DFT results

Calculations on an F atom (bonded to Si; one of 2 alike) of intact adsorbed SiF2 on OH/H-terminated Si(100)-(2×1) (one of each per dimer, all OH on the same side of the dimer row) (at a coverage of 0.85/nm²) with r2SCAN ΔSCF on r2SCAN+rVV10 geometries (remark: its lab check passed, but had no case like this; the surface is metastable, as it has a lower form; at best metastable, as a reacted form is lower) yield a BE(F 1s) relative to E$_{vac}$ of the surface prior to adsorption (single-line experimental calibration) of 689.84 eV.